Crystal & Symmetry & System & Method & Remark & Result \\
\hline
c-BAs & - & Sb_B defect, in its lowest form at each charge & r2SCAN & not checked against measurements & isotropic principal value of the elastic dipole (positive if it expands the crystal) (charge +1, Fermi level at the valence band top) 22.8 eV \\
amorphous Ga-Zn oxide (Ga:Zn = 5:1) & - & O atom (bonded to 2 Ga and 1 Zn; to 2 Ga and 2 Zn without the defect; 1.88 Å from the defect) at an O vacancy holding two H (charge +2; as one H on metal and a hydroxyl; the missing O was bonded to 3 Ga; nearest metals Ga at 1.8 Å, Ga at 2.0 Å, Ga at 2.2 Å, Ga at 3.1 Å and Zn at 3.6 Å) & HSE06 on r2SCAN geometries & such values missed their lab check; a learned potential made the glass & quadrupole coupling C_Q of ¹⁷O 5.86 MHz \\
gaseous SeCl(NHtBu)⁺ & - & doublet, cation of: (tert-butylamido)chloroselenium & ωB97X-D3(BJ) & the ion is at best metastable & zero-point energy 3.814 eV \\
AlAs (F-43m) with Se on 3.12% of the As sites (6.8×10²⁰ cm⁻³) & - & periodic array of neutral dopants, at the undoped r2SCAN lattice, no spin-orbit coupling & HSE06 on r2SCAN geometries & not checked against measurements & Fermi level above the conduction band edge (undoped host with as many electrons in rigid bands) 0.337 eV; density of states at the Fermi level (undoped host with as many electrons in rigid bands) 3.5e+21 per eV per cm³ \\
clean Ir(100) surface after uptake of 20.4 Cl atoms/nm² & - & 1.18 nm² cell & r2SCAN+rVV10 & a rebuilt layer, which a real surface needn't reach; r2SCAN+rVV10's magnetism here may be an artefact & mean Bader charge (added Cl bonded to 1 Ir) -0.28 e; mean Cl-Ir bond length (added Cl bonded to 1 Ir) 2.261 Å \\
monoclinic ZrO2 & P21/c & Te on O's site, charge -1, spin 1/2, on the O site with 3 Zr at a mean 2.09 Å, about C1 symmetry, nucleus: Zr with 7 O at 2.04 to 2.39 Å and 1 Te at 3.41 Å, 4.12 Å from the atom with the most spin & HSE06 & hardly checked against measurements for such a metal; the orbital term is left out, and may be large; the isotropic part lacks core polarization & axial ⁹¹Zr hyperfine coupling b (A∥ = a + 2b) 0.79 MHz \\
SiHI2/PF3-covered δ-Ni2Si(100) (b < a < c, Ni-terminated, 2.9 PF3/nm²) & - & 1.05 nm² cell & RPBE//rev-vdW-DF2 & the same calculation in rev-vdW-DF2 missed its lab check on clean surfaces; the layer rearranges into a higher form than its reference, and a lower one may exist & formation energy (against HI(g), SiH4(g) and H2(g)) -1.82 eV \\
protolytic ligand substitution of RhCl(PF3)2(g) with (CH3)2NNH2(g) that produces Rh(CH3N(CH3)NH)(PF3)2(g) and releases HCl(g) & - & - & transition-state theory with Eckart tunneling on PW6B95-D3(BJ)//ωB97X-D3(BJ) & the same calculation in ωB97M-V missed its lab check on rates; overstated, as the saddle lies below the reactants; the pair may be trapped as a complex & log10 of the rate constant in cm³ molecule⁻¹ s⁻¹ (100 °C, high-pressure limit) -10.4; log10 of the rate constant in cm³ molecule⁻¹ s⁻¹ (200 °C, high-pressure limit) -11.6; log10 of the rate constant in cm³ molecule⁻¹ s⁻¹ (300 °C, high-pressure limit) -12.4; log10 of the rate constant in cm³ molecule⁻¹ s⁻¹ (400 °C, high-pressure limit) -12.9 \\
fluorinated wurtzite-phase ZnO(10-10) in a rearranged configuration with surface fluorine, at an adsorbed HF loading of 0.7/nm² & - & 1.34 nm² cell & r2SCAN+rVV10 & a rebuilt layer, which a real surface needn't reach; from a provisional projection & mean F-Zn ICOHP (added F bonded to 3 Zn, with at least one of those over 0.6 Å above it) -1.12 eV; mean F-Zn bond order ICOBI (added F bonded to 3 Zn, with at least one of those over 0.6 Å above it) 0.13 \\
aqueous Si(SiH3)3–Br + F⁻ reaction (Si–Br scission, cluster model of Si after halogen etching) & - & 1 further explicit water, etchant at 1 mol/L, associative path & LC-ωPBE-D3(BJ)/SMD//B3LYP-D4 & this method missed its lab check; the change with temperature is unreliable; rough, as its top isn't a saddle; with so few waters the barrier may be far off & log10 of the Eyring rate per bond in s⁻¹ (80 °C, 1 mol/L of etchant) 7.5 \\
9.7 nm⁻² geminal-silanol α-quartz SiO2(0001) modified by 4.2 nm⁻² HCl & - & recoil ejection of H2O from the surface, kick along the outward normal to the group H2O as a whole, which has 1 O-Si bond to the surface and whose O lies 3.30 Å below the highest atom, 1.44 nm² cell at 0 K & r2SCAN molecular dynamics & not checked against measurements; may be off, as the trajectory didn't conserve energy well; it probably has to squeeze past another atom; the threshold for a recoil of one of its atoms alone could be quite different & threshold recoil energy 6.91 eV; ratio of the threshold recoil energy to the frozen-atom removal energy 1.54 \\
zinc-blende SiC & - & Co_Si defect, 3C polytype, charge -1, spin 2, about D2d symmetry, nucleus: C with 4 Si at 1.88 to 1.90 Å, 4.76 Å from the atom with the most spin, mean of 4 alike & PBEsol on HSE06 geometries & not a gapped ground state in this method & isotropic ¹³C hyperfine coupling a 4.08 MHz; axial ¹³C hyperfine coupling b (A∥ = a + 2b) 0.65 MHz; net spin on the atom (in its Voronoi cell) 0.022 electrons \\
vacant O site near the boundary between non-crystalline SiO2 and non-crystalline InGaZnO4 & - & 5.6 Å into the amorphous SiO2 from interface 1 & HISS & one site in one model; one charge is only metastable; a lower state of another sort isn't counted; the same calculation in HSE06 missed its lab check & transition level above valence band of amorphous InGaZnO4 (+2/+1) 3.97 eV \\
NiCp(NO) adsorbed on Ni/Si-terminated NiSi(111) precovered with 1.9 (Cp) per nm² & - & 1.54 nm² cell & optB88-vdW//rev-vdW-DF2 & the same calculation in rev-vdW-DF2 missed its lab check on clean surfaces; the clean surface's cell may differ in width & change in adsorption energy from the clean surface (positive if weaker) 0.07 eV \\
Ti2AlC & No. 194 & Au_Ti defect & optB86b-vdW on r2SCAN geometries & not checked against measurements & solution energy (against bulk Au and bulk Ti) 3.04 eV \\
InAl3As4 & No. 215 & K_i defect, an ordered alloy & DD-RSH-CAM & the carriers may be the host's own; a lower state may be missing; a further charge may be stable; this method missed its lab check & only stable charge 1 e \\
ZrSi2 & No. 63 & Y in solid solution, rich limits set by the pure elements or spontaneous vacancies, ignoring other compounds & RPBE on r2SCAN geometries & the same calculation in r2SCAN missed its lab check & equilibrium activation energy of diffusion by Zr vacancies, from its most stable site (Zr-rich) 7.83 eV; equilibrium activation energy of diffusion by Zr vacancies, from its most stable site (Si-rich) 6.17 eV \\
clean Al(110) + 1.1 O/nm² & - & recoil ejection of AlO from the surface, kick along the outward normal to the group AlO as a whole with ligands that it shared with its neighbours, which has 6 Al-Al and 2 O-Al bonds to the surface and whose Al lies 0.43 Å below the highest atom, 0.90 nm² cell at 0 K, one trajectory after a recoil of 6.105 eV, the departing fragment being the kicked atoms with any ligands that hung on them, less any that have broken away & r2SCAN molecular dynamics & - & magnetic moment within the departing fragment's atomic spheres (at 9.97 fs) 0.00 μB; magnetic moment within the departing fragment's atomic spheres (at 20.9 fs) 0.00 μB; magnetic moment within the departing fragment's atomic spheres (at 34.32 fs) 0.00 μB; magnetic moment within the departing fragment's atomic spheres (at 50.14 fs) 0.00 μB; magnetic moment within the departing fragment's atomic spheres (at 64.28 fs) 0.00 μB; magnetic moment within the departing fragment's atomic spheres (at 80.74 fs) 0.00 μB \\
Al3Sc & No. 221 & H atoms dispersed at random in the lattice interstices, 5.8 per 100 lattice sites, begun on the site that a learned potential chose & PBEsol & the interstitials may not be on their most stable site & change in energy per interstitial (if begun instead on the site that a DFT search chose) -0.04 eV \\
S at the O site near the interface of a-HfO2 on ML MoS2 & - & 5.5 Å into the amorphous HfO2 from interface 2, at a site bonded to 3 Hf & HSE06+D3(BJ) & one site in one model; not converged with the cell's size; its depth differs with its charge; this method missed its lab check & transition level above valence band of monolayer MoS2 (+4/+2) 1.34 eV; transition level below conduction band of monolayer MoS2 (+4/+2) 0.78 eV; transition level above valence band of amorphous HfO2 (+4/+2) 2.21 eV; transition level below conduction band of amorphous HfO2 (+4/+2) 3.35 eV; transition level above valence band of monolayer MoS2 (+2/0) 1.78 eV; transition level below conduction band of monolayer MoS2 (+2/0) 0.34 eV \\
shorted capacitor of polar (Pca21) Hf0.5Zr0.5O2 (001) on Ti-ended TiN(111) and under W(110) & - & 8 cation planes thick, ordered alloy, rock-salt TiN and bcc W strained to fit the film, abrupt single-domain model, polarization counted from cubic fluorite, polarized away from the top interface & HSE06 band edges on the r2SCAN+rVV10 line-up & this method missed its lab check; the film became distorted at an interface & electron barrier (interface that the polarization points toward) 0.82 eV \\
hexagonal La2O3 & No. 164 & Sb_La defect, charge +1, spin 1/2, about C3v symmetry, nucleus: La with 7 O at 2.38 to 2.78 Å, 5.3 Å from the atom with the most spin, mean of 3 alike & HSE06 & this charge is never the stable one & net spin on the atom (in its Voronoi cell) 0.000 electrons \\
monoclinic Ga2O3 & - & S_O–N_O, charge 0, spin 1/2, on the O site with 3 Ga at a mean 1.91 Å and the O site with 3 Ga at a mean 1.87 Å, about C1 symmetry, nucleus: Ga with 1 N at 1.94 Å and 5 O at 1.95 to 2.14 Å, 1.94 Å from the atom with the most spin & PBEsol on HSE06 geometries & this charge is never the stable one; the isotropic part lacks core polarization & isotropic ⁶⁹Ga hyperfine coupling a -102 MHz; axial ⁶⁹Ga hyperfine coupling b (A∥ = a + 2b) 1.46 MHz \\
a single Zn adatom on Cu(100) & - & - & PBEsol & the same calculation in r2SCAN+rVV10 missed its lab check on barriers & hopping diffusion barrier in the easiest direction 0.384 eV; barrier for exchange with a surface atom 0.935 eV \\